Within r²SCAN ΔSCF, interstitial H next to interstitial O in diamond cubic Si [Fd-3m] (charge -1, atom: Si with 1 H at 1.63 Å, 1 O at 1.68 Å and 3 Si at 2.33 Å, 1.6 Å from the defect) (remark: such values missed their lab check; one k-point can split like atoms by about 0.3 eV; the frozen core may make Si's shifts 10 to 20% too large) is found to have an initial-state part of the Si 2p shift (relative to the perfect crystal) of -0.53 eV and a final-state (screening) part of the Si 2p shift (relative to the perfect crystal) of 0.18 eV.

A Si atom (bonded to 1 O at 1.62 Å, 1 N at 1.75 Å and 2 Si at 2.30 to 2.38 Å; 1.8 Å from the defect's centre; 0.8 Å into the Si from the interface) at an N dangling bond (backed by two Si) (charge 0; spin moment 1 μB; 0.2 Å into the Si from the interface) in a stack of crystalline Si(110) with a nitrided SiO2 overlayer was studied in PBEsol ΔSCF on HSE06 geometries (remark: atoms' shifts narrowly missed their lab check; one small model of the interface; the defect has rebonded away from its first site; the frozen core made Si's shifts 12% too large in test molecules), where its initial-state part of the Si 2p shift (relative to the mean line inside the Si without the defect) equals 0.60 eV and its final-state (screening) part of the Si 2p shift (relative to the mean line inside the Si without the defect) equals 0.58 eV.